Q: What does r²SCAN give for ZrTiN2 [P2/m]?
A: The density is 6.351 g cm⁻³ and the mean nearest-neighbour (NN) spacing is 2.214 Å.

Q: What does PBEsol give for trigonal LiHf2N3 [P-3m1]?
A: The density is 9.845 g cm⁻³, the mean nearest-neighbour (NN) spacing is 2.177 Å, the unit-cell parameter a is 3.207 Å, the lattice parameter c is 7.686 Å and the average distance from the Li site to its 6 nearest neighbors is 2.349 Å.

Q: What does PBEsol give for orthorhombic Fe3In2B2 [Cmmm] (spins antiparallel between neighbouring (100) planes)?
A: The density is 8.494 g cm⁻³ and the mean nearest-neighbour (NN) spacing is 2.230 Å.

Q: What does PBEsol give for trigonal Pb4ZnSe4Te [P3m1]?
A: The density is 7.692 g cm⁻³, the mean nearest-neighbour (NN) spacing is 2.796 Å, the unit-cell parameter a is 4.313 Å, the lattice parameter c is 17.93 Å and the average distance from the Zn site to its 6 nearest neighbors is 3.119 Å.

Task: estimate the PBEsol result for cubic Hf2Pt6C [Fm-3m].
Answer: density 18.67 g cm⁻³, mean nearest-neighbour (NN) spacing 2.274 Å, unit-cell parameter a 8.181 Å and average distance from the Pt site to the atoms in its nearest-neighbour shell 2.097 Å

Q: What does HSE06 give for orthorhombic CsSr2BiO5 [Immm]?
A: The density is 6.258 g cm⁻³, the mean nearest-neighbour (NN) spacing is 2.302 Å, the unit-cell parameter a is 4.271 Å, the b-axis lattice constant is 6.458 Å, the lattice parameter c is 11.49 Å and the average distance from the Cs site to its 10 nearest neighbors is 3.233 Å.

Task: estimate the PBEsol result for tetragonal Zr2CoN2 [I4/mmm].
Answer: density 7.621 g cm⁻³, mean nearest-neighbour (NN) spacing 2.029 Å, unit-cell parameter a 3.174 Å, lattice parameter c 11.66 Å and average distance from the Zr site to its 5 nearest neighbors 2.245 Å

Task: estimate the r²SCAN result for monoclinic InAl2GaN3As [Pm].
Answer: density 5.164 g cm⁻³, mean nearest-neighbour (NN) spacing 2.009 Å, unit-cell parameter a 5.688 Å, b-axis lattice constant 3.398 Å, lattice parameter c 5.915 Å and angle between the a and c axes of the conventional cell 90.77 °

Q: What does r²SCAN give for orthorhombic PtAlO4 [Cmmm]?
A: The density is 7.970 g cm⁻³ and the mean nearest-neighbour (NN) spacing is 1.910 Å.

Q: What does PBEsol give for tetragonal Cs2TeO4 [I4/mmm]?
A: The density is 6.025 g cm⁻³, the mean nearest-neighbour (NN) spacing is 2.217 Å, the unit-cell parameter a is 4.071 Å, the lattice parameter c is 15.21 Å and the average distance from the Cs site to its 9 nearest neighbors is 3.073 Å.

Task: estimate the r²SCAN result for cubic V7Ag [Im-3m].
Answer: density 7.059 g cm⁻³, mean nearest-neighbour (NN) spacing 2.608 Å, unit-cell parameter a 6.023 Å and average distance from the Ag site to its 8 nearest neighbors 2.608 Å

Task: estimate the r²SCAN result for tetragonal Ga2TeS [P4/mmm].
Answer: density 5.705 g cm⁻³, mean nearest-neighbour (NN) spacing 2.777 Å, unit-cell parameter a 3.959 Å, lattice parameter c 5.553 Å and average distance from the Ga site to its 6 nearest neighbors 2.792 Å

Task: estimate the rev-vdW-DF2 result for monoclinic VCl3 [C2/c] (at 2 gigapascals).
Answer: density 2.933 g cm⁻³, mean nearest-neighbour (NN) spacing 2.223 Å and average distance from the V site to its 4 nearest neighbors 2.281 Å
Measurements on VCl3 (R-3) at ambient pressure find a density of 2.82 g/cm³ (293 K, pyknometry).

Task: estimate the r²SCAN result for trigonal Pb7HgSe7Te [P3m1].
Answer: density 6.683 g cm⁻³, mean nearest-neighbour (NN) spacing 2.954 Å, unit-cell parameter a 5.198 Å, lattice parameter c 24.75 Å and average distance from the Pb site to its 4 nearest neighbors 3.006 Å

Q: What does r²SCAN give for tetragonal PbSiP2 [I-42d]?
A: The density is 5.441 g cm⁻³, the mean nearest-neighbour (NN) spacing is 2.428 Å, the unit-cell parameter a is 6.693 Å, the lattice parameter c is 8.099 Å and the average distance from the Pb site to its 4 nearest neighbors is 2.976 Å.

Q: What does r²SCAN give for rhombohedral SbN3 [R3]?
A: The density is 5.312 g cm⁻³, the mean nearest-neighbour (NN) spacing is 1.619 Å, the unit-cell parameter a is 7.359 Å, the lattice parameter c is 3.275 Å and the average distance from the N site to its 2 nearest neighbors is 1.424 Å.